Calculated properties

Within DD-PBE0 on HSE06 geometries, B on C's site next to O on C's site in C (Fd-3m) (charge -2, spin 1/2, about C1 symmetry, nucleus: C with 4 C at 1.47 to 1.55 Å, 1.47 Å from the atom with the most spin, the higher in isotropic coupling's size of 2 such) is found to have a ¹³C isotropic hyperfine parameter a_iso of -24.1 MHz, an anisotropic ¹³C HFC A_aniso (A∥ = A_iso + 2A_aniso) of 1.03 MHz and a N↑ − N↓ in the atom's Voronoi cell of -0.003 electrons.